r²SCAN run on Nb5Ag (space group Cmmm), at the lattice parameters of Nb5Cu finished: mean nearest-neighbour distance = 2.772 Å, mean distance between the silver site and the 14 closest atoms = 2.998 Å
r²SCAN run on Zn2Cd3SSe4 (space group Imm2), biaxially strained by +1.5% in the (001) plane finished: calculated Eg = 1.30 eV